First-principles data

We ran PBEsol on W self-diffusion along the Σ13 (431)[-111] symmetric tilt grain boundary in bcc W (remark: the same calculation in r2SCAN missed its lab check) and found that its vacancy formation energy of W is 2.20 eV and its energy of formation of a W self-interstitial is 2.64 eV.